When the gas-phase transition state leading from Co(CO)2(NO) and Si2H6 to the oxidative-addition product Co(SiH3)2(CO)2(NO) (step 2 of 2 along the singlet reaction coordinate) is calculated with ωB97X-D3(BJ) (remark: spin-contaminated), the N-Si Mayer bond order (longer additional bond between the two reactants) is 0.15 and the total Hirshfeld charge on the first reactant's atoms is 0.01 e.